DFT results

Q: What does ωB97X-D3(BJ) give for gaseous Mg(iPr)2⁻ (doublet, anion of: diisopropylmagnesium)?
A: The Hirshfeld charge on the Mg atom is 0.06 e, the Hirshfeld charge on each isopropyl ligand is -0.53 e, the Hirshfeld spin population on the Mg atom is 0.76 and the Hirshfeld spin population on each isopropyl ligand is 0.12.